{"compound": "Cu2ThO4", "space_group": "P4_2/nnm", "method": "r2SCAN+U", "largest atomic moment [μB]": 0.64, "magnetisation [T]": 0.00, "lead of parallel spins over the best other order [meV per magnetic atom]": -4}
{"compound": "Zr3O(2-1-12) surface", "space_group": "P-31m", "method": "r2SCAN meta-GGA", "work function [eV]": 3.3}